When a Zn atom (bonded to 4 O at 1.85 to 2.08 Å) in amorphous gallium zinc oxide with an atomic Ga:Zn ratio of 1:2 (no defects, quench #7) is calculated with LAK on r²SCAN geometries (remark: such values missed their lab check; a learned potential made the glass), the QCC C_Q for Zn-67 is 30.0 MHz.

We ran LAK on r²SCAN geometries on a Zn atom (bonded to 4 O; 3.97 Å from the defect) at interstitial H (charge +1; as a hydroxyl; nearest metals Zn at 2.3 Å, Ga at 2.5 Å, Ga at 2.6 Å, Zn at 2.7 Å and Ga at 3.1 Å) in a-InGaZnO (In:Ga:Zn = 1:3:6) (remark: such values missed their lab check; a learned potential made the glass) and found that its QCC C_Q for Zn-67 is 23.1 MHz.

We ran r²SCAN on a Zn atom (bonded to 3 O; 3.02 Å from the defect) at an O vacancy (charge +2; the missing O was bonded to 2 Ga and 1 Zn; nearest metals Zn at 2.6 Å, Zn at 3.0 Å, Ga at 3.1 Å, Ga at 3.2 Å and Ga at 3.6 Å) in amorphous gallium zinc oxide with an atomic Ga:Zn ratio of 2:1 (remark: such values missed their lab check; a learned potential made the glass) and found that its QCC C_Q for Zn-67 is 54.3 MHz and its EFG asymmetry parameter η is 0.38.

When a Zn atom (neighbours O at 1.97, 2.00 and 2.08 Å; H at 1.66 Å; nearest metal Zn at 3.00 Å; 1.66 Å from the defect) at an O vacancy holding one H (charge -1; as H on metal; the missing O was bonded to 1 In, 1 Ga and 2 Zn; nearest metals Ga at 1.5 Å, Zn at 1.9 Å, In at 2.0 Å, Zn at 2.7 Å and Zn at 2.8 Å) in a-InGaZnO (In:Ga:Zn = 5:1:6) is calculated with HSE06 on r²SCAN geometries (remark: such values missed their lab check; a learned potential made the glass; it may ionize in a larger cell; metals trap two of the electrons, and in HSE06 such forms are almost never as stable as charge +1), the QCC C_Q for Zn-67 is 6.9 MHz and the EFG asymmetry parameter η is 0.16.

We ran LAK on r²SCAN geometries on a Zn atom (with a share of the trapped electrons; neighbours O at 1.93, 2.07 and 2.08 Å; nearest metal Zn at 2.59 Å; 1.62 Å from the defect) at an O vacancy (charge 0; the missing O was bonded to 4 Zn; nearest metals Zn at 1.6 Å, Zn at 1.7 Å, Zn at 1.8 Å, Zn at 1.8 Å and Ga at 3.5 Å) in amorphous In-Ga-Zn oxide (In:Ga:Zn = 1:1:4) (remark: such values missed their lab check; a learned potential made the glass) and found that its QCC C_Q for Zn-67 is -15.9 MHz and its EFG asymmetry parameter η is 0.86.

When a Zn atom (bonded to 5 O at 1.96 to 2.24 Å) in a-InGaZnO (In:Ga:Zn = 2:3:1) (no defects, quench #7) is calculated with LAK on r²SCAN geometries (remark: such values missed their lab check; a learned potential made the glass), the QCC C_Q for Zn-67 is 31.8 MHz.

When a Zn atom (bonded to 3 O; to 4 O without the defect; 3.88 Å from the defect) at an O vacancy holding one H (charge -1; as H on metal; the missing O was bonded to 4 Zn; nearest metals Zn at 1.9 Å, Zn at 1.9 Å, Zn at 2.0 Å, Zn at 2.5 Å and In at 3.0 Å) in amorphous indium zinc oxide with an atomic In:Zn ratio of 1:5 is calculated with r²SCAN (remark: such values missed their lab check; a learned potential made the glass; it may ionize in a larger cell; metals trap two of the electrons, and in HSE06 such forms are almost never as stable as charge +1), the QCC C_Q for Zn-67 is -46.1 MHz and the EFG asymmetry parameter η is 0.88.

We ran r²SCAN on a Zn atom (bonded to 4 O; 3.89 Å from the defect) at interstitial H (charge -1; as H on metal; nearest metals In at 1.8 Å, In at 1.8 Å, In at 3.2 Å, In at 3.5 Å and In at 3.6 Å) in amorphous indium zinc oxide with an atomic In:Zn ratio of 2:1 (remark: such values missed their lab check; a learned potential made the glass; usually not the lowest form at this charge; includes a lasting rearrangement of the glass) and found that its QCC C_Q for Zn-67 is -24.0 MHz and its EFG asymmetry parameter η is 0.14.